First-principles data

BaZnPb [P63/mmc], r2SCAN lattice parameters and atomic positions by r²SCAN + SOC + Boltzmann transport with a constant mean free path (remark: the same calculation in r2SCAN missed its lab check; a component's sign depends on the scattering that is assumed; so anisotropic that a polycrystal's value can lie far from the mean) → ordinary weak-field Hall coefficient at 295 K (negative if electron-like) (field along a) -44.8 ×10⁻¹⁰ m³/C, ordinary weak-field Hall coefficient at 295 K (negative if electron-like) (field along c) -66.4 ×10⁻¹⁰ m³/C, ordinary weak-field Hall coefficient at 295 K (negative if electron-like) (averaged over directions) -52.0 ×10⁻¹⁰ m³/C
Lu3NiGa5 [P-62m], r2SCAN lattice parameters and atomic positions by PBEsol + Boltzmann transport with a constant relaxation time (remark: the same calculation in r2SCAN missed its lab check on Hall coefficients for a constant mean free path; the mean Hall coefficient's sign depends on the scattering that is assumed) → ordinary weak-field Hall coefficient at 295 K (negative if electron-like) (field along a) 2.08 ×10⁻¹⁰ m³/C, ordinary weak-field Hall coefficient at 295 K (negative if electron-like) (field along c) -2.31 ×10⁻¹⁰ m³/C, ordinary weak-field Hall coefficient at 295 K (negative if electron-like) (averaged over directions) 0.619 ×10⁻¹⁰ m³/C